DFT results

At the r²SCAN+rVV10 level, InSe on GaS shows an interlayer binding energy per unit area of 11.9 meV/Å², an interlayer distance of 3.47 angstrom and a potential step due to the interface dipole of 0.0547 eV.
At the r²SCAN+rVV10 level, monolayer InSe stacked on monolayer CdPSe$_3$ shows an interlayer binding energy per unit area of 11.9 meV/Å², an interlayer distance of 3.52 angstrom and a potential step due to the interface dipole of 0.0412 eV.